DFT results

With DFT-PBEsol, we obtain for cubic MnMoTi2 (Fm-3m) an elastic shear modulus of 34 GPa and an elastic modulus (E) of 95 GPa.